First-principles data

Compound; Space group; System; Functional; Remark; Result
CoCu3Pt2; Pmmm, orthorhombic; -; PBEsol; doubtful; "magnetocrystalline anisotropy energy (MAE, easy axis positive) -0.022 meV/atom; magnetocrystalline anisotropy energy per unit volume (positive values favor an easy axis) -0.276 MJ/m³"
CFe2Ge2HfY; Cm, monoclinic; at 2.5 GPa; PBEsol; -; DOS within ~0.2 eV of EF 0.502 states/eV per atom
Fe4MoTa; P-3m1, trigonal; +1.2% isotropic strain within the (0001) plane; PBEsol; doubtful; perpendicular strain ε⊥ along the (0001) normal -0.796 %
Mn5Pd; P-3m1, trigonal; -; PBEsol; doubtful; DOS within ~0.2 eV of EF 1.365 states/eV per atom
Br2Fr3H; P-3m1, trigonal; with the lattice vectors of Fr3HCl2; HSE06; -; "⟨dNN⟩ 3.452 Å; Br-site bond length averaged over the 6 nearest neighbours 3.619 Å"
gallium trichloride; P-1, triclinic; at 2 GPa; LDA; -; theoretical band-gap energy 3.41 eV
Mn3Sn; Pm-3n, cubic; -; r2SCAN+rVV10; not the ground state; formation enthalpy -0.05 eV atom⁻¹
Ba4IrSe6; R-3c, rhombohedral; -; HSEsol; -; theoretical band-gap energy 0.00 eV
InNbO8P2; C2/m, monoclinic; -; HSE06; -; theoretical band-gap energy 3.12 eV
Ba2Na2O2S4U; P-1, triclinic; +1.5% isotropic strain within the (001) plane; PET-OMat-S (machine-learned potential); -; "E_strained − E_unstrained 1.882 meV/atom; average in-plane stress (tensile positive) 0.831 GPa"
CuGa3; P42/mnm, tetragonal; -; PBEsol; -; cell volume per atom 17.1 A^3/atom
Al3Ga3Ir2Rh4; Pmmm, orthorhombic; -; HSE06; -; theoretical band-gap energy 0.00 eV
LaZnP; P63/mmc; -; PET-OMAD-S (machine-learned potential); -; bulk modulus K 84 GPa
Ca4O10Zr3; I4/mmm, tetragonal; -; HSE06; -; "theoretical Eg (direct) 5.147 eV; optical transition energy (median) 9.602 eV"
Ni2Pt2W; C2/m, monoclinic; -; OFR2; doubtful: it includes the strain energy of another functional's geometry; formation enthalpy -0.23 eV atom⁻¹
Au4Ni3; I4/mmm, tetragonal; AFM stacking of FM (100) layers; r2SCAN; -; magnetic moment per atom 0.00 μB/atom
Cu2Ge3Se5; R-3m; -; PET-MAD-S 1.6 (machine-learned potential); -; cell volume per atom 19.4 A^3/atom
LaY2Ni4Zn2; C2/m; -; MACE-MPA-0 (machine-learned potential); -; cell volume per atom 18.6 A^3/atom
Ag2RbSe2Tl; P-3m1, trigonal; -; PBEsol; -; lowest optical phonon frequency at Γ (imaginary shown as negative) 44.95 cm⁻¹
Co2Pb2Ti3Zr; Pm, monoclinic; -; PET-OMat-S (machine-learned potential); -; bulk modulus K 98 GPa
BaO6Ru2Sr; Imm2, orthorhombic; -0.75% uniaxial deformation along [001]; PBEsol; -; cell volume per atom 12.3 A^3/atom
HfTi2PdNi3P4; Pm; -; MS-B86bl; -; cell volume per atom 14.1 A^3/atom
CoMg5S6; C2/m, monoclinic; -; optB88-vdW+SOC; -; magnetic moment per atom 0.24 μB/atom
AuCuY4Zn2; Pmm2, orthorhombic; with the lattice vectors of Y4CdAuZn2; HSE06; -; theoretical band-gap energy 0.00 eV
Cl4H2Si2; P21/c, monoclinic; at 4 GPa; HSE06+D3; without LO-TO splitting; maximum zone-center phonon frequency (no LO-TO splitting) 2351 cm⁻¹
Fe4GeHfZn2; P4/mmm, tetragonal; -; PBEsol; doubtful: it relaxed to a cell whose proportions differ from the given one's by over 8%; magnetic moment per atom 0.42 μB/atom
Cr5Ta3; P4/mmm, tetragonal; with the lattice vectors of V3Cr5; BEEF-vdW; -; DOS within ~0.2 eV of EF 0.561 states/eV per atom
orthorhombic potassium aluminate; -; -0.8% isotropic strain within the (001) plane; PBEsol; doubtful; harmonic average of the effective mass of holes over crystal directions 3.467 m_e
RbFeO6I; P312; at 20 GPa; PBEsol+U+SOC; -; "maximum spin magnetic moment on a single atom 1.982 Bohr magnetons; maximum absolute local orbital moment 0.006 Bohr magnetons"
Ru4Co5; I4/mmm; -; r2SCAN; -; magnetic moment per atom 1.36 μB/atom
BaF6Os; R-3m, rhombohedral; at 2.5 GPa; PBEsol; -; magnetic moment per atom 0.25 μB/atom
Ge3SeTe2; P3m1, trigonal; -; rSCAN; -; harmonic average of the effective mass of holes over crystal directions 0.283 m_e